Compound, Space group, Theory, States at the Fermi level [per eV per atom]
YNiIrGe2, I-4m2, r2SCAN meta-GGA, 0.35
Y₄RhIr, C2/c, r2SCAN meta-GGA, 0.89
CuMn4S8, F-43m, r2SCAN meta-GGA, 0.32
CsRb₂TcBr₈, P2/m, r²SCAN+rVV10, 0.001
Mg₅Sn₄Bi, P4/mmm, r2SCAN meta-GGA, 0.37
BaSr₂Pt₇B₂, R3̄m, r2SCAN meta-GGA, 0.21
Ag₃TeS₄, Pmn2₁, r²SCAN+rVV10, 0.36
MoRh₅, Cmmm, r2SCAN meta-GGA, 0.76
Sc₈PTe₃Se₃, R3̄m, r2SCAN meta-GGA, 0.43
Sr₂YPd₄Ga₃, P4̄m2, r2SCAN meta-GGA, 0.58
PrRhZn, Pnma, r2SCAN meta-GGA, 0.47
Cu₂Se, C2/m, r²SCAN+rVV10, 0.14